Computed values

Within r²SCAN, tetragonal MgHf2Ga9 in P4/mmm, No. 123 is found to have a minimum Hf–Ga interatomic distance of 2.85 angstrom, a d_NN(Ga–Ga) of 2.87 angstrom and a minimum Mg–Ga interatomic distance of 2.87 angstrom.